{"compound": "pristine iridium (111) substrate", "system": "surface Ir atom (bonded to 9 Ir, and to S of the adsorbate; 0.1 Å above the adsorbate-free surface's top heavy atom; one of 2 alike) beside reacted SOCl2 (split into OS (on Ir) and 2 × Cl (on Ir)), coverage 0.98 per nm²", "method": "r2SCAN ΔSCF on r2SCAN+rVV10 geometries", "remark": "other products may be lower", "core-level Ir 4f7/2 binding energy (from the Fermi level, calibrated to one measured line) [eV]": 60.51, "core-level Ir 4f7/2 binding-energy shift (relative to the substrate's own line) [eV]": -0.29, "initial-state part of the Ir 4f7/2 shift (relative to the substrate's own line) [eV]": -0.43, "final-state (screening) part of the Ir 4f7/2 shift (relative to the substrate's own line) [eV]": 0.14}